PET-OMat-S (machine-learned potential) predicts that FeAg9Zn2 [P4/mmm] has a G_VRH of 22.22 GPa, an aggregate Young's modulus Y (VRH) of 61.63 GPa, a C11 of 105.1 GPa, a C12 of 81.81 GPa, a C13 of 85.01 GPa and a C33 of 103.9 GPa.
MACE-MPA-0 (machine-learned potential) gives Co2PtPdNi4 [Pmm2] a G_VRH of 95.81 GPa, an aggregate Young's modulus Y (VRH) of 249.0 GPa, a ν_H of 0.299, a longitudinal sound speed in the polycrystalline material of 5.493 km/s, an aggregate shear-wave velocity V_S of 2.940 km/s and a Θ_D (elastic) of 424.1 K.